{"formula": "Mo5V3", "sg": "P4/mmm, #123", "xc": "DFT (PBEsol)", "volume [Å³ per atom]": 14}
{"formula": "Cd7HgS7Se", "sg": "R3m, #160", "case": "+2% uniaxial strain along [0001]", "xc": "DFT (r2SCAN)", "calculated band gap [eV]": 0.5}
{"formula": "Cd6Pb2S7Se", "sg": "P3m1, #156", "xc": "DFT (PBEsol)", "onset of strong absorption (10 per μm) [eV]": 2.018, "reflectance at 589 nm [%]": 26.51, "refractive index at 589 nm": 3.006, "extinction coefficient at 589 nm": 0.559, "refractive index at 193 nm": 2.041, "extinction coefficient at 193 nm": 1.680}
{"formula": "Ge3SSe2Te3", "sg": "P3m1, #156", "xc": "PET-OMat-S (machine-learned potential)", "remark": "doubtful: it includes the strain energy of another functional's geometry", "energy of formation [eV per atom]": 0.0}